First-principles data

Within r2SCAN+rVV10, the band of the O-H stretch of OH bonded to Si (one mode per cell) at the reacting site before the step Ga-O-H* + HfCl4 → Ga-O-HfCl3* + HCl (earlier: GaMe3 binds at O-H and loses Me as CH4, then H2O replaces the grafted group's Me with OH, releasing CH4 (twice)) on hydroxylated α-cristobalite SiO₂(101) (single silanols, 4.9 OH/nm²) (in-plane cell area of 1.6 nm²) is found to have a mean length of the stretching bonds of 0.962 Å and a Cartesian force constant between the bond's two atoms (along the bond) of 49.9 eV/Å².
The band of the N-H stretch of hydrogen-bonded NH bonded to two Si (one mode per cell) at the reacting site after the step O-H* + HfCl4 → O-HfCl3* + HCl on β-Si₃N₄(0001) with 6.0 OH/nm² and 6.0 NH/nm² (in-plane cell area of 1.5 nm²) was studied in HSE06-D3(BJ) (remark: the product may have lower forms), where its mean length of the stretching bonds equals 1.012 Å.
Within rev-vdW-DF2, the band of the Mo-O stretch of O bonded to Mo (one mode per cell) at the reacting site after the step MoO2Cl* → MoO2* + Cl* (earlier: MoO2Cl2 dissociates at its bond to Cl) on bare Ru(0001) (1.0 nm² cell) (remark: the product may have lower forms) is found to have a mean length of the stretching bonds of 1.710 Å.
Within r2SCAN+rVV10, the band of the Ge-Si stretch of Si bonded to three Cl and Ge (mixed with the symmetric Si-Cl stretch of Cl bonded to Si; skeletal bend at Si bonded to three Cl and Ge; one mode per cell) at the reacting site after the step SiCl2(g) + Cl* → SiCl3* (at a surface Ge atom next to Ge) on Cl-covered Si(001)-2×1 (2.4 nm² cell) (remark: the product may have lower forms) is found to have a mean length of the stretching bonds of 2.389 Å, a Cartesian force constant between the bond's two atoms (along the bond) of 8.5 eV/Å² and a share of the named motion in the band of 41 %.
Within rev-vdW-DF2, the band of the symmetric Ir-Si stretch of SiH2 bonded to three Ir (mixed with the rock of SiH2 bonded to three Ir; bend of IrH bonded to 9 Ir and Si; one mode per cell) at the reacting site before the step SiH3* → SiH2* + H* (earlier: SiH4 dissociates at its bond to H) on bare iridium (111) substrate (in-plane cell area of 1.0 nm²) (remark: one H had left the Si atom beforehand, which the equation doesn't show) is found to have a mean length of the stretching bonds of 2.354 Å.